zb-Al0.75Sc0.25N:Ga with Ga on 50% of cation sites (fully relaxed Ga24Sc12Al12N48 supercell, one special quasi-random structure) was studied in LDA (remark: not checked against measurements), where its relative energy with respect to the wurtzite phase equals 61.6 meV per formula unit.
an isolated neutral H–Cu atom pair (lowest electronic state located, positive if the negative end points away from Cu) was studied in scalar-relativistic r²SCAN, where its dipole moment with the atoms 0.05 Å apart equals 0.33 D, its dipole moment with the atoms 0.07 Å apart equals 0.42 D, its dipole moment with the atoms 0.1 Å apart equals 0.47 D, its dipole moment with the atoms 0.125 Å apart equals 0.51 D, its dipole moment with the atoms 0.15 Å apart equals 0.55 D and its dipole moment with the atoms 0.2 Å apart equals 0.64 D.
Within ωB97M-V without VV10//ωB97X-D3(BJ), gaseous Se(NCO)2 (name: bis(isocyanato)selenium) is found to have a permanent dipole moment of 1.82 D.
Within ωB97X-D3(BJ), the gas-phase ligand exchange Cu(Me-amd) + SiH3N(CH3)2 → Cu(N(CH3)2) + SiH3N(C(CH3)(NCH3))(CH3) (Me-amd: N,N'-dimethylacetamidinate) is found to have a length of the reacting Cu–N bond in the first reactant of 2.03 Å, a Cu-N Mayer BO (reacting bond, reactant 1) of 0.94, a q(Cu) (Hirshfeld, reactant 1) of 0.38 e, a d(Si–N) of the reacting bond in the second reactant of 1.72 Å, a Mayer bond index for the Si-N bond that reacts in the second reactant of 1.11 and a charge on the silicon centre in the second reactant by Hirshfeld partitioning of 0.34 e.